Simulation summary

r2SCAN meta-GGA run on CaFe2O4-type BaLa2O4 finished: cell volume per atom = 17.9 Å³ per atom
r2SCAN+rVV10 run on Tm4Bi3Te (Cmmm) finished: ρ = 10.18 g/cc, energy above the convex hull of competing phases = 1 meV atom⁻¹, density of states at the Fermi energy = 0.24 per eV per atom
r2SCAN meta-GGA run on Mn5Al (Cmmm), (100) surface finished: vacuum work function = 4.34 eV
Boltzmann equation in r2SCAN run on YAlO3 (No. 62) finished: coherence fraction κ_C/(κ_P + κ_C) at 300 K from r2SCAN BTE calculations = 5.36 %, κ_L,max/κ_L,min at 300 K (r2SCAN, BTE) = 1.26, minimum over directions of the lattice thermal conductivity κ_l at 300 K from r2SCAN Boltzmann transport = 9.76 W/mK, r2SCAN BTE mode-averaged phonon linewidth normalized by frequency at 300 K = 1.53 %, κ_l,avg (300 K, phonon BTE, r2SCAN) = 11.30 W/mK, r²SCAN κ_l,avg at T = 300 K and grain size d = 20 nm = 4.12 W/mK; vs measured: thermal conductivity 11 W/(m K) (orthorhombic)
HSE06 hybrid DFT run on Bi2W3O12 (No. 14) finished: calculated min. direct gap = 4.50 eV, calculated E_g (with SOC) = 4.01 eV, ρ = 7.92 g/cc, energy above the convex hull of competing phases = 18 meV atom⁻¹
r2SCAN, with independent particles run on TaCoB2 (No. 62) finished: Im(ñ) of the film at 248 nm = 2.21, optical constant n of the film at a wavelength of 248 nm = 2.52
r2SCAN meta-GGA run on TlThF5 (P21/c) finished: enthalpy of formation = -3.77 eV per atom
r2SCAN+rVV10 run on YAlTe3 (0 1 0) (No. 40) finished: ionisation energy = 5.72 eV